Calculated properties

* Li3SrCuN2 (space group Imma), temperature: 300: Boltzmann equation in r2SCAN isotropic average of the lattice thermal conductivity tensor at room temperature (Boltzmann transport, r2SCAN meta-GGA) 7.78 W/m·K, r2SCAN phonon thermal conductivity κ_ph in the direction of poorest heat conduction at room temperature 2.29 W/m·K, maximum-to-minimum directional phonon thermal conductivity ratio at room temperature from the r²SCAN functional 5.6, mode-averaged phonon linewidth normalized by frequency at room temperature with the r2SCAN meta-GGA 2.6 %, proportion of κ_L due to wave-like phonon tunnelling at room temperature (Boltzmann equation, r2SCAN) 5 %
* ZrSn2S6 (space group P21/m): r2SCAN meta-GGA static dielectric constant κ 18
* AuCl (space group Cmme): HSE06 hybrid DFT theoretical smallest direct band-gap energy E_g,dir 2.81 eV
* Pd₂AlI₂ (space group R3̄m): rev-vdW-DF2 mass density 6.64 g/cm³, density of states at the Fermi level 0.33 per eV per atom